clean Mo(110) surface after addition of 1.2 Cl/nm², recoil ejection of MoCl from the surface, outward-normal kick to the whole MoCl group incl. shared ligands, 10 Mo-Mo and 2 Cl-Mo bonds to the surface, Mo 1.92 Å below the highest atom, 0.84 nm² cell, 0 K, single trajectory at 9.083 eV recoil; r2SCAN molecular dynamics; peak force opposing MoCl ejection 3.17 eV/Å; vertical displacement of MoCl at maximum force 0.90 Å; θ of ejected MoCl (from the normal, on clearing the surface) 14 degrees; E<sub>trans</sub>,∥(MoCl) on clearing the surface 0.01 eV; rovibrational kinetic energy of MoCl as it clears the surface 0.47 eV; lattice kinetic energy as the departing MoCl clears the slab 0.27 eV